Computed values

Crystal, Symmetry, Case, Method, Remark, Result
monoclinic Cs₂Ba₃Cu₂Sb₂S₁₀, "C2/m, monoclinic", interstitial H atom (Hᵢ), r2SCAN+rVV10 with HSE06 band edges, -, (−/+) transition level above the valence band 0.95 eV; (−/+) transition level below the conduction band 1.46 eV
Ga2SbP, I-42d, "(001) surface, ending in half a plane of Ga over SbP, from the bulk band edges", r2SCAN, -, EA 3.43 eV
Pb3ZrTi2O9, Cm, "Bi on Pb's site, site 2a at 0 0 0, in the growth that favours it most", r2SCAN with HSE06 band edges, further charges may be stable, E_form (EF at midgap) -0.12 eV
hexagonal ScAlCO, "P6₃mc, hexagonal", vacancy on the C sublattice (V_C), DD-RSH-CAM, -, (+/2+) double donor level above the valence band 1.97 eV; (+/2+) double donor level below the conduction band 0.52 eV
orthorhombic TcAl₆ (0 0 1) surface, "Cmcm, orthorhombic", "outermost layer a half-occupied layer of Al, subsurface Al", r2SCAN, -, surface energy γ 1.60 J/m^2
clinosafflorite (CoAs₂), -, "substitutional P impurity at the As site (P_As), site 4e at 0.16 0.13 0.83, in the growth that favours it most", r2SCAN with HSE06 band edges, -, defect formation energy at the valence band maximum (q = 0) 0.31 eV
thortveitite (Sc2Si2O7), C2/m, Si vacancy, r2SCAN with HSE06 band edges, further charges may be stable, PL band width W(300 K) for hole capture by the -3 state 0.83 eV
monoclinic HfO₂, -, Si-Nb pair (Si_Hf–Nb_Hf), HSE06, shallow levels aren't counted, upper limit of the stable charge-state range 2 e; lowest stable charge state q_min -3 e
orthorhombic ordered Cd₀.₅Zn₀.₅Se, "Pmn2₁, orthorhombic", "Se antisite on the Cd site (Se_Cd), in the growth that favours it most", r2SCAN+rVV10 with HSE06 band edges, further charges may be stable, defect formation energy at the valence band maximum (q = +2) 0.88 eV; defect formation energy at the valence band maximum (q = +1) 0.98 eV; defect formation energy at the valence band maximum (q = 0) 1.33 eV; defect formation energy at the valence band maximum (q = -1) 2.92 eV; defect formation energy at the valence band maximum (q = -2) 4.38 eV
monoclinic NiPtSi₂ (1 1 1̄) surface, "P2₁/m, monoclinic", "outermost layer Ni, subsurface Si", r2SCAN, -, displacement of surface nickel atoms away from the middle of the slab -0.68 Å
orthorhombic Mg₂GeS₄, "Pnma, orthorhombic", substitutional Sb impurity at the Ge site (Sb_Ge), r2SCAN with HSE06 band edges, -, no. of unpaired e⁻ (charge +1) 0.00; no. of unpaired e⁻ (charge 0) 1; no. of unpaired e⁻ (charge -1) 0.00
BaGeTeO6, P-6c2, "(0001) surface, ending in half a plane of Ba over 3 O, from the bulk band edges", r2SCAN, -, IP 4.30 eV
bixbyite In₂O₃, -, Mo-F pair (Mo_In–F_O), HSE06, -, (3+/4+) transition level above the valence band 1.30 eV; (3+/4+) transition level below the conduction band 1.30 eV; (2+/3+) triple donor level above the valence band 1.98 eV; (2+/3+) triple donor level below the conduction band 0.62 eV
monoclinic NiPSe₃ (1 3 1) surface, "C2/m, monoclinic", "outermost layer P, subsurface Ni₂Se₆, from the bulk band edges", r2SCAN+rVV10, -, EA 4.51 eV
InGaO₃ II, -, Ga interstitial (Gaᵢ), HSE06, -, (+/3+) transition level above the valence band 2.92 eV; (+/3+) transition level below the conduction band 0.36 eV
monoclinic ZrO₂, "P2₁/c, monoclinic", vacancy-Ti pair (V_Zr–Ti_Zr), PBE0, Ti_Zr–v_Zr can rearrange into a lower defect; v_Zr can rearrange into a lower defect, binding energy of the complex for Ti_Zr⁰ + V_Zr⁴⁻ → (Ti_Zr-V_Zr)⁴⁻ (positive means attraction) 0.61 eV
monoclinic YIrO₅ (1 0 0) surface, "C2/c, monoclinic", "outermost layer O, subsurface O and YIrO", r2SCAN, -, displacement of surface oxygen atoms away from the middle of the slab -0.01 Å
orthorhombic Ca₄PdN₂, "Cmcm, orthorhombic", "interstitial H atom (Hᵢ), in the growth that favours it most", r2SCAN with HSE06 band edges, further charges may be stable, E_form (EF at midgap) 0.15 eV
Ni₃Si₀.₂₅Sn₀.₇₅, "Pm3̄m, cubic", statistically disordered mixed crystal, r2SCAN, -, E_f -0.19 eV per atom
monoclinic Cs₃Tb₂DyS₆, "C2/m, monoclinic", "vacancy on the S sublattice (V_S), site 4i at 0.23 0 0.68", r2SCAN+rVV10 with HSE06 band edges, further charges may be stable, PL band width W(300 K) for hole capture by the +1 state 0.45 eV
monoclinic ordered GeTe₀.₅Se₀.₅, "Pm, monoclinic", "substitutional N impurity at the Te site (N_Te), in the growth that favours it most", r2SCAN+rVV10 with HSE06 band edges, -, defect formation energy at the valence band maximum (q = 0) 1.90 eV; defect formation energy at the valence band maximum (q = -1) 1.90 eV
zinc-blende Si₀.₅Ge₀.₅, "F4̄3m, cubic", "vacancy-P pair (V_Ge–P_Si), an ordered alloy", HSE06, P_Si–v_Ge(0) can rearrange into a lower defect; P_Si(+1) can rearrange into a lower defect; v_Ge(0) can rearrange into a lower defect, binding energy of the complex for EF at the VBM (positive means attraction) 0.63 eV; binding energy of the complex for neutral pair from neutral constituents (positive means attraction) 1.73 eV
monoclinic C₈H₂₀Cl₄N₂Pb, "P2₁/c, monoclinic", "vacancy on the H sublattice (V_H), site 4e at 0.48 0.71 0.28", r2SCAN+rVV10 with HSE06 band edges, "further charges may be stable; By its imaginary polar vibration the perfect crystal would distort at 0 K, and these numbers are for the undistorted form", no. of unpaired e⁻ (charge +1) 0.00; no. of unpaired e⁻ (charge 0) 1; no. of unpaired e⁻ (charge -1) 0.00
Sr₀.₉Ca₀.₁WO₄, "I4₁/a, tetragonal", statistically disordered mixed crystal, HSE06, -, calculated SOC-corrected band gap 5.98 eV; calculated Eg bowing factor 0.11 eV